compound, space group, system, method, remark, result
trigonal Sn5SiGe6, #156, -3% biaxial strain in the (0001) plane, PET-OMAD-S (machine-learned potential), -, strain energy Es 17.51 meV per atom; average in-plane stress (σxx + σyy)/2 (tensile > 0) -3.520 GPa
monoclinic Ba5SnS6, #12, -3% biaxial strain in the (100) plane, r²SCAN, doubtful: two programs disagree under PBEsol, strain energy Es 13.49 meV per atom
trigonal LaGaN2, #152, -3.6% uniaxial strain along [0001], PBEsol, -, strain energy Es 10.65 meV per atom; uniaxial stress (tension positive) -6.422 GPa
cubic Sc2Ni6B, #225, +0.8% uniaxial strain along [110], PET-OMat-S (machine-learned potential), -, strain energy Es 0.256 meV per atom; uniaxial stress (tension positive) 0.777 GPa
trigonal Y9Al3SO2, #164, "+1.5% uniaxial strain along [0001], other dimensions held", PET-OMat-S (machine-learned potential), -, strain energy Es 1.852 meV per atom; uniaxial stress (tension positive) 1.695 GPa
rhombohedral Mg2HfGeO6, #146, "+3.6% uniaxial strain along [0001], other dimensions held", PET-MAD-S 1.6+D3(BJ) (machine-learned potential), -, strain energy Es 10.63 meV per atom; uniaxial stress (tension positive) 8.743 GPa
Mn13Fe3, Amm2, +1.2% biaxial strain in the (100) plane, MEAM (force field), -, strain energy Es 1.145 meV per atom; average in-plane stress (σxx + σyy)/2 (tensile > 0) 1.161 GPa
trigonal Ga3PAsSb, #156, -2% uniaxial strain along [0001], r²SCAN, -, strain energy Es 4.155 meV per atom; uniaxial stress (tension positive) -2.726 GPa
alpha-MoB, -, "+3% uniaxial strain along [001], other dimensions held", PET-OMat-S (machine-learned potential), -, strain energy Es 12.77 meV per atom; uniaxial stress (tension positive) 12.38 GPa
orthorhombic LiMgLa2Ru2Si4, #21, "+3% biaxial strain in the (001) plane, other dimensions held", SevenNet-l3i5 (machine-learned potential), -, strain energy Es 21.07 meV per atom; average in-plane stress (σxx + σyy)/2 (tensile > 0) 5.742 GPa
tetragonal Sr2ZrPt3Sb4, #115, -2.4% biaxial strain in the (001) plane, CHGNet 0.3.0 (machine-learned potential), doubtful: it relaxed to a cell whose proportions differ from the given one's by over 8%, strain energy Es 8.492 meV per atom; average in-plane stress (σxx + σyy)/2 (tensile > 0) -2.506 GPa
rhombohedral Hg4SSe2Te, #160, "+1.5% biaxial strain in the (10-10) plane, other dimensions held", r²SCAN, -, strain energy Es 4.228 meV per atom; average in-plane stress (σxx + σyy)/2 (tensile > 0) 1.506 GPa
YCrO3, Pnma, "+1.6% uniaxial strain along [100], other dimensions held", PET-OMat-S (machine-learned potential), not the ground state, strain energy Es 2.840 meV per atom; uniaxial stress (tension positive) 5.028 GPa
orthorhombic LaTeO, #64, +1.5% biaxial strain in the (001) plane, SevenNet-l3i5 (machine-learned potential), -, strain energy Es 3.718 meV per atom; average in-plane stress (σxx + σyy)/2 (tensile > 0) 1.665 GPa
orthorhombic La2Fe2CoPtB4, #21, "+1.5% uniaxial strain along [001], other dimensions held", PET-MAD-S 1.6 (machine-learned potential), -, strain energy Es 2.338 meV per atom; uniaxial stress (tension positive) 3.531 GPa
orthorhombic V4O9, #62, +0.5% uniaxial strain along [010], MACE-MPA-0 (machine-learned potential), -, strain energy Es 0.122 meV per atom; uniaxial stress (tension positive) 0.626 GPa
cubic W3Au, #223, "+1.6% uniaxial strain along [111], other dimensions held", AM05, -, strain energy Es 4.159 meV per atom; uniaxial stress (tension positive) 5.454 GPa
tetragonal Ti2Ag, #139, +1.5% uniaxial strain along [100], SevenNet-l3i5 (machine-learned potential), -, strain energy Es 0.633 meV per atom; uniaxial stress (tension positive) 0.770 GPa
CdZn4Se4Te, R3m, +2% biaxial strain in the (0001) plane, BEEF-vdW, -, strain energy Es 5.240 meV per atom; average in-plane stress (σxx + σyy)/2 (tensile > 0) 1.657 GPa
tetragonal Ti4Ru5Al, #123, -2.4% uniaxial strain along [100], SevenNet-l3i5 (machine-learned potential), -, strain energy Es 6.511 meV per atom; uniaxial stress (tension positive) -6.055 GPa
tetragonal Fe4CoNi3, #99, +3% biaxial strain in the (100) plane, MEAM (force field), -, strain energy Es 20.66 meV per atom; average in-plane stress (σxx + σyy)/2 (tensile > 0) 9.229 GPa
ZnV2O6, C2, -2% uniaxial strain along [100], PET-OMat-S (machine-learned potential), -, strain energy Es 0.851 meV per atom; uniaxial stress (tension positive) -0.802 GPa
cubic CS2, #205, "+1.6% biaxial strain in the (001) plane, other dimensions held", rev-vdW-DF2, -, strain energy Es 0.281 meV per atom; average in-plane stress (σxx + σyy)/2 (tensile > 0) 0.220 GPa
trigonal HfCo2NiSi5, #156, +1.6% uniaxial strain along [0001], MACE-MPA-0 (machine-learned potential), -, strain energy Es 1.899 meV per atom; uniaxial stress (tension positive) 2.625 GPa